First-principles data

* cubic K2TeBr6, uniaxial strain ∥ [001]: -1%: DFT-PBEsol E_strained − E_unstrained 0.132 meV atom⁻¹, uniaxial tensile stress (negative in compression) -0.128 GPa